Calculated properties

Crystal	Symmetry	Case	Theory	Result
ordered In0.75Ga0.25N	P-43m, #215	-	GFN1-xTB (tight binding)	volume 16.1 Å³/atom
BaSnO2S	P4/mmm	at 10 GPa	r²SCAN	volume 16.5 Å³/atom
Hg2AsI	R3m, #160	under biaxial strain of -1.6% in the (0001) plane	PET-MAD-S 1.6 (machine-learned potential)	energy relative to the unstrained cell 4.614 meV/atom; mean in-plane stress, positive in tension -1.365 GPa
Hf3Mn intermetallic	P4/mmm, #123	-	PET-OMat-S (machine-learned potential)	bulk modulus 113 GPa